{"compound": "CsKC₈N₆", "space_group": "Cm", "method": "r2SCAN meta-GGA", "average ε_∞": 2.257, "long-wavelength refractive index n_∞ averaged over polarisation directions": 1.502}
{"compound": "ZrNbTi₂Ge₂", "space_group": "I4mm", "method": "PET-OMat-S (machine-learned potential)", "highest phonon frequency at q = 0 for the cell used in the calculation [cm⁻¹]": 330.3, "NbTiGe–ZrTiGe mixing energy (I4/mmm endmembers as reference) [meV per atom]": -3.229}